When LaYAu₂Bi₄ (P4mm, No. 99) ([100] axis strained uniaxially by +2%) is calculated with DFT-PBEsol (remark: doubtful), the maximum distance from Bi to its first-shell neighbors is 3.871 Å.
We ran DFT-PBE on NaBiO₂ (C2/c, No. 15) ([001] axis strained uniaxially by -0.75%) and found that its maximum distance from Bi to its first-shell neighbors is 2.382 Å and its mean transverse normal strain is 0.251 %.
We ran PBE+D3(BJ) on BiSb₃SeTe₅ (Cm, No. 8) (under biaxial strain of -4.5% in the (100) plane) and found that its maximum distance from Bi to its first-shell neighbors is 3.115 Å and its strain along the (100) plane normal is 4.853 %.
We ran PBE+D3(BJ) on Bi₂Sb₂S₃Te₃ (Cm, No. 8) ([010] axis strained uniaxially by +0.75%) and found that its maximum distance from Bi to its first-shell neighbors is 3.211 Å and its mean transverse normal strain is -0.247 %.
We ran DFT-PBEsol on MgZnBi₄O₁₂ (Pm, No. 6) (under biaxial strain of -0.8% in the (001) plane) and found that its maximum distance from Bi to its first-shell neighbors is 2.165 Å and its strain along the (001) plane normal is 0.532 %.
We ran DFT-PBE on K2AgBi (Cmcm) (-0.75% uniaxial strain along [100]) and found that its maximum distance from Bi to its first-shell neighbors is 2.821 Å and its mean transverse normal strain is 0.105 %.
When Cu₂BiSbS₄ (P2₁/m, No. 11) ([010] axis strained uniaxially by -1.2%) is calculated with DFT-PBE, the maximum distance from Bi to its first-shell neighbors is 2.681 Å and the mean transverse normal strain is 0.364 %.
We ran PBE+D3(BJ) on BiNbBr₈ (C2/m, No. 12) (under biaxial strain of +1.5% in the (001) plane) and found that its maximum distance from Bi to its first-shell neighbors is 2.931 Å and its strain along the (001) plane normal is -1.055 %.
When Ba₂BiTaO₆ (Pmm2, No. 25) (under biaxial strain of +1.5% in the (100) plane) is calculated with DFT-PBE, the maximum distance from Bi to its first-shell neighbors is 2.492 Å and the strain along the (100) plane normal is -0.624 %.
When demicheleite-(Br) (BiSBr) (Pnma) (-3% biaxial strain in the (100) plane) is calculated with PBE+D3(BJ), the maximum distance from Bi to its first-shell neighbors is 3.016 Å and the strain along the (100) plane normal is 2.536 %.
When In₂Al₂PBi₃ (Pmm2, No. 25) (under biaxial strain of -1.2% in the (010) plane) is calculated with DFT-PBEsol, the maximum distance from Bi to its first-shell neighbors is 2.864 Å and the strain along the (010) plane normal is 0.934 %.
When GdFeO3-type BiNiO₃ is calculated with DFT (LDA), the maximum distance from Bi to its first-shell neighbors is 2.564 Å.
We ran PBE+D3(BJ) on CuBiSCl2 (Cmcm) (-1% uniaxial strain along [100]) and found that its maximum distance from Bi to its first-shell neighbors is 3.122 Å and its mean transverse normal strain is 0.401 %.
We ran DFT-PBE on TaNb₃Bi₄ (Pmm2, No. 25) ([001] axis strained uniaxially by +2%) and found that its maximum distance from Bi to its first-shell neighbors is 2.900 Å and its mean transverse normal strain is -0.603 %.
We ran PBE+D3(BJ) on Bi₄Sb₂Te₉ (C2/m, No. 12) (under biaxial strain of +4.5% in the (001) plane) and found that its maximum distance from Bi to its first-shell neighbors is 3.284 Å and its strain along the (001) plane normal is -5.016 %.
We ran DFT-PBEsol on Ca₂BiTaO₆ (P2₁/c, No. 14) (under 4 GPa) and found that its maximum distance from Bi to its first-shell neighbors is 2.230 Å and its relative volume variation is -3.398 %.
We ran DFT-PBE on ZnBi₂O₆ (Pmn2₁, No. 31) ([010] axis strained uniaxially by +2.4%) and found that its maximum distance from Bi to its first-shell neighbors is 2.230 Å and its mean transverse normal strain is -0.487 %.
We ran DFT-PBE on BiInO3 (Pnma) and found that its maximum distance from Bi to its first-shell neighbors is 2.287 Å.
We ran PBE+D3(BJ) on BiSb3Te6 (Cm) (+2.4% biaxial strain in the (100) plane) and found that its maximum distance from Bi to its first-shell neighbors is 3.220 Å and its strain along the (100) plane normal is -2.599 %.
When In₂SbBi (P2₁/m, No. 11) (under biaxial strain of +0.8% in the (001) plane) is calculated with DFT-PBEsol, the maximum distance from Bi to its first-shell neighbors is 3.104 Å and the strain along the (001) plane normal is -0.798 %.
When Mg₃AsBi (Cmme, No. 67) (under 1 GPa) is calculated with DFT-PBE, the maximum distance from Bi to its first-shell neighbors is 3.074 Å and the relative volume variation is -2.663 %.
We ran DFT-r2SCAN on Ge4ScBi3Te10 (Pm) (+0.75% biaxial strain in the (001) plane) and found that its maximum distance from Bi to its first-shell neighbors is 3.637 Å and its strain along the (001) plane normal is -0.358 %.
When GeBiSbTe₄ (C2/m, No. 12) (under biaxial strain of -2% in the (001) plane) is calculated with DFT-PBE, the maximum distance from Bi to its first-shell neighbors is 3.332 Å and the strain along the (001) plane normal is 2.187 %.
When Li₃Al₂Bi₂ (C2/m, No. 12) (under biaxial strain of +2% in the (010) plane) is calculated with DFT-PBEsol, the maximum distance from Bi to its first-shell neighbors is 3.014 Å and the strain along the (010) plane normal is -0.876 %.
We ran PBE+D3(BJ) on BiSb₃Se₄Te₂ (Pm, No. 6) (under biaxial strain of +2.4% in the (001) plane) and found that its maximum distance from Bi to its first-shell neighbors is 3.189 Å and its strain along the (001) plane normal is -2.700 %.
When monoclinic BaBiO3 (C2/m) (-0.5% uniaxial strain along [010]) is calculated with DFT-r2SCAN, the maximum distance from Bi to its first-shell neighbors is 2.305 Å and the mean transverse normal strain is 0.139 %.
When AgBiPCl (Pmn2₁, No. 31) ([100] axis strained uniaxially by -1.5%) is calculated with PBE+D3(BJ), the maximum distance from Bi to its first-shell neighbors is 3.197 Å and the mean transverse normal strain is 0.529 %.
When Bi₄Te₃SSe₂ (Pm, No. 6) ([001] axis strained uniaxially by -3%) is calculated with PBE+D3(BJ), the maximum distance from Bi to its first-shell neighbors is 3.261 Å and the mean transverse normal strain is 0.844 %.
When BiSb₃S₂Te₄ (Cm, No. 8) ([100] axis strained uniaxially by +0.8%) is calculated with PBE+D3(BJ), the maximum distance from Bi to its first-shell neighbors is 3.214 Å and the mean transverse normal strain is -0.220 %.
When In₃GaSbBi₃ (Pmm2, No. 25) ([100] axis strained uniaxially by -1%) is calculated with DFT-PBEsol, the maximum distance from Bi to its first-shell neighbors is 3.132 Å and the mean transverse normal strain is 0.447 %.
When Bi-IV (Cmce, No. 64) (under biaxial strain of +0.5% in the (001) plane) is calculated with DFT-PBE, the maximum distance from Bi to its first-shell neighbors is 3.818 Å and the strain along the (001) plane normal is -0.350 %.
When Ni₃Sn₂Bi₂ (C2/m, No. 12) (under biaxial strain of -3% in the (010) plane) is calculated with DFT-PBEsol, the maximum distance from Bi to its first-shell neighbors is 2.728 Å and the strain along the (010) plane normal is 3.052 %.